Simulation summary

clean Cu(111) versus hydroxylated monoclinic ZrO2(-111) with bridging OH at 4.5 per nm², initial uptake of Hf(NO3)4 with no inhibitor, 10 Pa precursor partial pressure by transition-state theory on optB88-vdW//r2SCAN+rVV10 (no better than guessing on published processes) (remark: r2SCAN+rVV10 missed its lab check on sticking probabilities; first steps on ideal surfaces, not a film's selectivity; this approach missed its lab check on selectivity; uptake on Cu(111) may be too high; uptake on ZrO2 may be too high) => log10 of the uptake rate on Cu(111) over that on ZrO2 (150 °C) 0.0, log10 of the uptake rate on Cu(111) over that on ZrO2 (250 °C) 0.0, log10 of the uptake rate on Cu(111) over that on ZrO2 (350 °C) 0.0